{"compound": "amorphous InGaZnO4 (a-InGaZnO4)", "system": "Zn atom (bonded to 4 O; 3.42 Å from the defect) at interstitial H (charge +1; as a hydroxyl; nearest metals Zn at 2.3 Å, Ga at 2.5 Å, Zn at 2.6 Å, Ga at 2.7 Å and Zn at 3.4 Å)", "method": "r2SCAN meta-GGA", "remark": "not checked against measurements; a learned potential made the glass; without the cell's charged background, about 0.2 eV higher per unit of positive charge; with the core hole its sign may differ", "Zn 1s BE shift (initial state only) vs. mean Zn BE of the defect-free film [eV]": 0.00, "initial-state Zn 1s core-level binding energy shift relative to the same atom in the defect-free structure [eV]": 0.05}